Computed values

[HSE06] rhombohedral Zr3Nb3Au2 [#155] (remark: doubtful: it includes the strain energy of another functional's geometry): energy of mixing from Nb3Au and Zr3Au in the Pm-3n structure = -22.64 meV/atom